First-principles data

We ran B3LYP-D4/C-PCM with no outer waters on [Ru(NH3)4(OH)(H2O)]2+ (solvent: water) (octahedral, S = 1/2) and found that its shortest bond length from Ru to ammonia is 2.084 Å, its longest bond length from Ru to ammonia is 2.145 Å, its bond length from Ru to hydroxide is 1.952 Å and its bond length from Ru to water is 2.165 Å.